Within r2SCAN with semicore states, an In atom (bonded to 4 O at 2.04 to 2.12 Å) in amorphous In-Ga-Zn oxide (In:Ga:Zn = 4:2:3) (defect-free, quenched sample 2) (remark: such values missed their lab check, which had only other elements; a learned potential made the glass) is found to have a quadrupole coupling C_Q of ¹¹⁵In of -286 MHz.